Simulation summary

Be₄SSe₃ in P4̄3m, No. 215
functional: HSE06@PBE
calculated widest DOS gap near the Fermi level EF: 3.469 eV
calculated energy gap between occupied and unoccupied states: 3.469 eV

InGaAlAs3 in Imm2, (010) surface, 4.1 Å film
functional: HSE06@PBE
calculated E_gap: 2.06 eV

h-gallium telluride, Zn atom occupying a Ga lattice site (Zn_Ga), site fraction 1/16
functional: PBE+D3(BJ)
remark: doubtful
ΔE_sub: 0.42 eV

Pb₅S₄Se in C2/m, No. 12
functional: PET-OMat-S (machine-learned potential)
Voigt–Reuss–Hill shear modulus: 25.49 GPa
modulus of elasticity (Hill average): 65.20 GPa
isotropic Poisson ratio (VRH): 0.279
longitudinal wave speed cL in a polycrystal: 3.336 km/s
aggregate shear-wave velocity VS: 1.848 km/s
ΘD (elastic): 202.7 K